Simulation summary

Within ωB97M-V//ωB97X-D3(BJ), gaseous GaI (name: gallium monoiodide) is found to have an I 5p weight in the hole orbital created by vertical ionization of 55 %, a Ga 4s weight in the hole orbital created by vertical ionization of 27 %, a Ga 4p weight in the hole orbital created by vertical ionization of 15 % and an RMS radius of the orbital vacated by vertical ionization of 2.1 Å.

Within r2SCAN+rVV10 on rescaled rev-vdW-DF2 geometries, a single titanium solute atom on a substitutional site 4.2 Å below the (0001) surface of ruthenium (remark: the same calculation in rev-vdW-DF2 missed its lab check on pure metals) is found to have an E_sub (Ti replacing Ru, solid Ti and Ru as references) of -1.03 eV.

Within ωB97M-V//r2SCAN+rVV10, F2 on H-terminated Si(110), all top-layer Si dangling bonds capped by H (coverage 0.80 per nm², reacted: split into 2 × F (on Si), 1 F-F bond opened) (remark: not checked against measurements) is found to have an E_ads for reactive adsorption from the gas phase (negative if exothermic) of -7.77 eV.

Within r2SCAN+rVV10, layered hexagonal (held flat) AlN with La on 8.33% of the cation sites (clamped to the wurtzite phase's (0001) plane at 0% biaxial strain, one quasi-random Al44La4N48 cell) is found to have an effective CN of Al of 3.5, an average bond length of Al of 1.832 Å, an effective CN of La of 3.9, an average bond length of La of 2.256 Å, an effective CN of N of 3.2 and an average bond length of N of 1.831 Å.

Within r2SCAN with HSE06 band edges, Mg_Ti in anatase (O2Ti) (dopant-favourable growth limit, (Δμ_Mg, Δμ_Ti) = (-5.14, -7.8) eV with respect to the elements) (remark: not checked against measurements) is found to have an E_f(q = +2, E_F = E_VBM) of 1.74 eV, an E_f(q = +1, E_F = E_VBM) of 2.52 eV, an E_f(q = -2, E_F = E_VBM) of 5.48 eV and a formation energy for E_F in the middle of the band gap of 1.84 eV.

the cleavage of surface-bound acetylacetonate into adsorbed CH3C(O)CHC(CH2)O and one hydrogen adatom on the (321) face of Mo (acac: acetylacetonate) was studied in harmonic transition-state theory on RPBE//rev-vdW-DF2, where its 200 °C forward rate constant, log10(k/s⁻¹) equals 8.4, its 300 °C forward rate constant, log10(k/s⁻¹) equals 9.2, its 400 °C forward rate constant, log10(k/s⁻¹) equals 9.8 and its log10 of the reverse rate constant in s⁻¹ at 300 °C, per site at unit coverages equals 4.3.

Within PBEsol on r2SCAN+rVV10 geometries, a free-standing (001) film of 6 cation layers cut from polar orthorhombic (Pca21) ZrO2 (polar axis c, 1×2 cell, with 2 × (OH⁻ added on the positive face and H⁺ added on the negative face), doped with 1 Sr for Zr and 1 O vacancy per 53 Å² cell, dopants in the outermost cation layer at the polarization's positive face) (remark: the same calculation in r2SCAN+rVV10 missed its lab check) is found to have a segregation energy from the film's middle (negative if favorable) of -1.177 eV per Sr.

Within transition-state theory on RPBE//r2SCAN+rVV10, the etch step *WO2Cl + *Cl → WO2Cl2(g) (the W is an adatom, and takes Cl from the terrace) on Cl-covered W(110) (5.3 Cl atoms per nm² on the terrace) (surface unit cell of 1.13 nm²) (remark: not checked against measurements; a higher saddle may lie on the way; the products lie above the transition state) is found to have a log10 of the first-order rate constant k (s⁻¹) for crossing the barrier at 25 °C of -6.5, a log10 of the first-order rate constant k (s⁻¹) for crossing the barrier at 250 °C of 1.6 and a log10 of the first-order rate constant k (s⁻¹) for crossing the barrier at 600 °C of 5.9.